{"formula": "monoclinic Pt₂Sr₃Ge₄", "sg": "C2/m, monoclinic", "xc": "DFT-r2SCAN", "volume-normalized absorption cross section of a small nanosphere in water (400–700 nm) [μm²/μm³]": 16, "volume-normalized absorption cross section of a small nanosphere in water (700–1350 nm) [μm²/μm³]": 7.0}
{"formula": "orthorhombic Sn₂Ga₃Mg₈", "sg": "Cmmm, orthorhombic", "xc": "DFT-r2SCAN", "volume-normalized absorption cross section of a small nanosphere in water (400–700 nm) [μm²/μm³]": 9.1, "volume-normalized absorption cross section of a small nanosphere in water (700–1350 nm) [μm²/μm³]": 3.2}
{"formula": "tetragonal SnPt₁₂Mg₃", "sg": "P4/mmm, tetragonal", "xc": "DFT-r2SCAN", "volume-normalized absorption cross section of a small nanosphere in water (400–700 nm) [μm²/μm³]": 12, "volume-normalized absorption cross section of a small nanosphere in water (700–1350 nm) [μm²/μm³]": 4.2}
{"formula": "tetragonal BiTi", "sg": "P4/nmm, tetragonal", "xc": "r²SCAN+rVV10", "volume-normalized absorption cross section of a small nanosphere in water (400–700 nm) [μm²/μm³]": 13, "volume-normalized absorption cross section of a small nanosphere in water (700–1350 nm) [μm²/μm³]": 5.3}
{"formula": "monoclinic Cu₂Pd₈Ge", "sg": "C2/m, monoclinic", "xc": "DFT-r2SCAN", "volume-normalized absorption cross section of a small nanosphere in water (400–700 nm) [μm²/μm³]": 18, "volume-normalized absorption cross section of a small nanosphere in water (700–1350 nm) [μm²/μm³]": 3.8}
{"formula": "TiTaAl", "sg": "Pnma", "xc": "DFT-r2SCAN", "volume-normalized absorption cross section of a small nanosphere in water (400–700 nm) [μm²/μm³]": 12, "volume-normalized absorption cross section of a small nanosphere in water (700–1350 nm) [μm²/μm³]": 4.1}
{"formula": "rock-salt SnS", "sg": "Fm-3m", "xc": "DFT-r2SCAN", "volume-normalized absorption cross section of a small nanosphere in water (400–700 nm) [μm²/μm³]": 7.9, "volume-normalized absorption cross section of a small nanosphere in water (700–1350 nm) [μm²/μm³]": 2.4}
{"formula": "tetragonal ZnIr₄Y₂Si₃", "sg": "P4̄m2, tetragonal", "xc": "DFT-r2SCAN", "volume-normalized absorption cross section of a small nanosphere in water (400–700 nm) [μm²/μm³]": 16, "volume-normalized absorption cross section of a small nanosphere in water (700–1350 nm) [μm²/μm³]": 5.8}
{"formula": "orthorhombic In₄AuSr", "sg": "Pmma, orthorhombic", "xc": "DFT-r2SCAN", "volume-normalized absorption cross section of a small nanosphere in water (400–700 nm) [μm²/μm³]": 11, "volume-normalized absorption cross section of a small nanosphere in water (700–1350 nm) [μm²/μm³]": 3.3}
{"formula": "Cu5Au2", "sg": "C2/m", "xc": "DFT-r2SCAN", "volume-normalized absorption cross section of a small nanosphere in water (400–700 nm) [μm²/μm³]": 28, "volume-normalized absorption cross section of a small nanosphere in water (700–1350 nm) [μm²/μm³]": 1.8}
{"formula": "orthorhombic AuPr₂P₃", "sg": "Pnma, orthorhombic", "xc": "DFT-r2SCAN", "volume-normalized absorption cross section of a small nanosphere in water (400–700 nm) [μm²/μm³]": 11, "volume-normalized absorption cross section of a small nanosphere in water (700–1350 nm) [μm²/μm³]": 3.6}
{"formula": "orthorhombic Al₂Ni₅", "sg": "Cccm, orthorhombic", "xc": "DFT-r2SCAN", "volume-normalized absorption cross section of a small nanosphere in water (400–700 nm) [μm²/μm³]": 20, "volume-normalized absorption cross section of a small nanosphere in water (700–1350 nm) [μm²/μm³]": 4.1}